Computed values

AgSbSe2 in R-3m was studied in DFT-r2SCAN, where its shear modulus G equals 22 GPa and its Young modulus equals 59 GPa.
Cd8AgSb15(111) in C2 was studied in r2SCAN+rVV10 (remark: perhaps lowered by a distortion), where its surface energy equals 0.47 J/m2.
Within DFT-r2SCAN, a V_Cu⁰ center in NbCu2KSe4 in Ama2 (μ_Cu at the Cu-rich limit) is found to have an energy of formation of 1.17 eV.
NiTh2Si3 in Fmmm was studied in DFT-r2SCAN, where its calculated density equals 8.44 g/cm3, its energy above the lowest-energy combination of other phases equals -51 meV atom⁻¹, its atomization energy per atom equals 5.97 eV atom⁻¹ and its D(EF) equals 0.28 per eV per atom.
Within DFT-r2SCAN, CuHfSiAs in P4/nmm is found to have a V/N of 15.9 Å³ per atom.
V3Fe2CuO12 in P-1 was studied in r2SCAN+U, where its shear modulus G equals 34 GPa and its Young modulus equals 88 GPa.
CrO2 in Pnma was studied in r2SCANh, where its largest site-resolved magnetic moment equals 1.80 μ_B, its magnetisation μ0M equals 0.75 T and its lowest energy among non-FM spin configurations, referenced to FM equals 41 meV per magnetic atom. When CrO2 (P42/mnm) is measured, the saturation magnetisation is 0.65 T (293 K).
Within DFT-r2SCAN, SnLaO(150) in Cmcm (remark: perhaps lowered by a distortion) is found to have a surface energy of 0.64 J/m2.
The (131) surface of C54 TiGe2 in Fddd was studied in DFT (LDA), where its workfunction equals 4.47 eV.
Within DFT-r2SCAN, warwickite-type MgGaO4B is found to have an orientationally averaged coefficient of linear thermal expansion αL at room temperature from fully quasiharmonic r²SCAN calculations of 9.2 ppm/°C, a fraction of the positive contribution to thermal expansion canceled by modes with negative Grüneisen parameters at room temperature (r2SCAN) of 0.00 %, a lowest linear thermal expansion coefficient in any direction at room temperature (r2SCAN) of 2.9 ppm/°C and a maximum coefficient of linear thermal expansion in any direction at room temperature (r2SCAN) of 14.0 ppm/°C.
Within r2SCAN+rVV10, Tl2ZnSiTe4 in I-42m is found to have a ΔE for the lowest-energy site swap of two unlike atoms of 0.51 eV.
Within r2SCANh, Sn16Zn8Cd7WSb32 in P-4 is found to have a calculated bandgap energy of 0.44 eV.
NbSn2AsP6O24(01-12) in R3 was studied in DFT-r2SCAN (remark: perhaps lowered by a distortion), where its surface energy equals 1.59 J/m2.
Within DFT-r2SCAN, AlPt4Ni3 in I4/mmm is found to have a shear modulus G of 92 GPa and a Young modulus of 242 GPa.
Mo10Ag6O33 in P-1 was studied in DFT-r2SCAN, where its shear modulus G equals 17 GPa and its Young modulus equals 47 GPa.
GaHf2C(10-10) in P6_3/mmc was studied in DFT-r2SCAN, where its surface energy equals 1.97 J/m2.